Q: What does OFR2 give for SnV2S6 [C2/m] (non-spin-polarized) (remark: doubtful: the average over energy may be far from the value at the Fermi level itself, and can even change the other way)?
A: The density of states within about 0.4 eV of the Fermi level is 0.572 states/eV per atom.